With PBEsol on HSE06 geometries, we obtain for the (V_Sn + Nb_Sn) complex in tetragonal rutile stannic oxide (charge -2, spin 1/2, about C1 symmetry, nucleus: Sn with 6 O at 1.94 to 2.10 Å, 4.73 Å from the atom with the most spin) (remark: the isotropic part lacks core polarization) an isotropic component of the tin-119 hyperfine tensor of 38.1 MHz and an A_dip(¹¹⁹Sn) (A∥ = A_iso + 2A_dip) of -3.09 MHz.